[MACE-MPA-0 (machine-learned potential)] Cr3Si (No. 225): lowest zone-center optical phonon frequency (negative if imaginary) = 140.4 cm^-1
[LDA] Na2LiTlI4 (No. 65), +0.5% (010) biaxial strain: lowest zone-center optical phonon frequency (negative if imaginary) = 32.53 cm^-1, average ε_∞ = 4.653, orientationally averaged refractive index in the long-wavelength limit = 2.157
[r2SCAN] ScGaAlN3 (No. 44), uniaxial [010] strain of -1.5%: lowest zone-center optical phonon frequency (negative if imaginary) = 161.6 cm^-1, orientation-averaged phonon thermal conductivity at 300 K = 8.110 W m⁻¹ K⁻¹, direction-averaged lattice contribution to the thermal conductivity at 300 K with every element isotopically pure = 8.126 W m⁻¹ K⁻¹
[PBEsol] Ca2Cd3Se4Te (No. 8), uniaxially strained by +2.25% along [100], zero transverse strain: lowest zone-center optical phonon frequency (negative if imaginary) = 30.63 cm^-1
[r2SCAN] MnCo4Cd2In (Pmmm) (remark: doubtful): lowest zone-center optical phonon frequency (negative if imaginary) = -192.5 cm^-1
[r2SCAN+D3(BJ)] berndtite (SnS2) (No. 164), +2.25% shear, axes [0001] and [11-20]: lowest zone-center optical phonon frequency (negative if imaginary) = 207.5 cm^-1
[r2SCAN] CsTlCu2Br3Cl (No. 1), -2.4% (001) biaxial strain: lowest zone-center optical phonon frequency (negative if imaginary) = 17.80 cm^-1, average ε_∞ = 3.484, orientationally averaged refractive index in the long-wavelength limit = 1.867
[PET-OMat-S (machine-learned potential)] Hf2PdN (No. 166): lowest zone-center optical phonon frequency (negative if imaginary) = 72.75 cm^-1